First-principles data

PBEsol on HSE06 geometries predicts that interstitial Tc in diamond cubic Si (Fd-3m) (charge 0, spin 1/2, about D2d symmetry, nucleus: Si with 4 Si at 2.33 to 2.36 Å, 4.78 Å from the atom with the most spin, mean of 4 alike) (remark: not a gapped ground state in this method; sensitive to the k-mesh) has a net spin on the atom (in its Voronoi cell) of 0.008 electrons.